Simulation summary

r2SCAN ΔSCF on r2SCAN+rVV10 geometries run on Cu(111) (clean surface), surface Cu atom (bonded to 9 Cu, and to C of the adsorbate; 0.1 Å above the adsorbate-free surface's top heavy atom; one of 2 alike) beside reacted MgCp2 (split into C5H5Mg (on Cu) and C5H5 (on Cu)), coverage 1.14 per nm² (remark: its lab check passed, but had no case like this; other products may be lower) finished: Cu 2p3/2 core-electron binding energy (CEBE) from EF on a scale anchored to one measured line = 932.75 eV, Cu 2p3/2 binding energy shift relative to the substrate peak = -0.05 eV, initial-state component of the Cu 2p3/2 binding energy shift with respect to the substrate line = -0.11 eV, final-state contribution to the Cu 2p3/2 core-level shift relative to the substrate peak = 0.06 eV